Q: What does TASK give for Zn2SCl2 [P-3m1] (remark: doubtful)?
A: The hole effective mass mh* harmonically averaged over directions is 0.638 m₀.

Q: What does PBEsol give for Ba4SeTe3 [Cmmm]?
A: The hole effective mass mh* harmonically averaged over directions is 0.415 m₀, the Voigt–Reuss–Hill shear modulus is 18.89 GPa, the aggregate Young's modulus Y (VRH) is 47.76 GPa, the Voigt-Reuss-Hill Poisson ratio ν_VRH is 0.264 and the isotropic aggregate VP is 3.357 km s⁻¹.